* ReO3 in P6322, no. 182, Nb(Re), 8.33% Nb-doped, under +1.5% (0001) epitaxial strain: PBEsol a 4.920 Å, unit-cell parameter c 4.427 Å, average of the 6 shortest interatomic distances from the doping site 1.970 Å, volume change per atom 0.671 %
* NbMo2 in P-3m1, no. 164: PBE a 4.515 Å, unit-cell parameter c 2.791 Å, density ρ 9.596 g cm⁻³, mean distance to the closest neighbouring atom 2.763 Å, average distance d_avg from Mo to the 8 nearest atoms 2.772 Å
* Sc2Y2AlN5 in R3m: PBEsol a 3.232 Å, unit-cell parameter c 39.28 Å
* CdPbSSe in R3m, no. 160, In(Cd), site fraction 1/7: PBEsol a 4.067 Å, unit-cell parameter c 20.01 Å, average of the 6 shortest interatomic distances from the doping site 2.807 Å, volume change per atom 0.431 %
* Ga2Ta3 in P4/mbm, no. 127: PBEsol a 6.829 Å, unit-cell parameter c 3.474 Å, density ρ 13.98 g cm⁻³, mean distance to the closest neighbouring atom 2.547 Å, shortest interatomic distance 2.432 Å
* TiPtSe2Te2 in Pm, no. 6: PBE+D3(BJ) a 5.939 Å, unit-cell parameter b 3.731 Å, unit-cell parameter c 6.150 Å
* In2S2Se in C2: PBE a 11.70 Å, unit-cell parameter b 6.784 Å, unit-cell parameter c 7.164 Å, density ρ 5.146 g cm⁻³, mean distance to the closest neighbouring atom 2.611 Å, ∠(a, c) of the conventional cell 122.2 degrees
* Sb2Te3, sheet: PBE a 4.312 Å, thickness excluding van der Waals radii 7.410 Å
* NiO8ICl in R3: r2SCAN+rVV10 a 4.927 Å, unit-cell parameter c 21.43 Å, density ρ 3.859 g cm⁻³, mean distance to the closest neighbouring atom 1.644 Å, mean layer spacing 7.145 Å
* tetragonal BiOBr: r2SCAN+D3(BJ) a 3.918 Å, unit-cell parameter c 8.201 Å, density ρ 8.043 g cm⁻³, mean distance to the closest neighbouring atom 2.607 Å, mean layer spacing 8.201 Å; vs expt.: a = 3.915, c = 8.076 Å (tetragonal), density 8.08 g/cm³ (288 K)
* PbSnSSe in R3m: PBEsol a 4.189 Å, unit-cell parameter c 20.52 Å, density ρ 6.983 g cm⁻³, mean distance to the closest neighbouring atom 2.925 Å, shortest interatomic distance 2.887 Å
* elpasolite Rb2KFeF6, Ba(K), site fraction 1/4: PBEsol a 8.923 Å, average of the 6 shortest interatomic distances from the doping site 2.482 Å, volume change per atom 2.397 %